{"formula": "Pb₃SnRu₂O₉", "sg": "P4/mmm, tetragonal", "case": "+1% biaxial strain in the (100) plane", "xc": "PBEsol", "atomic volume [Å³/atom]": 12.8}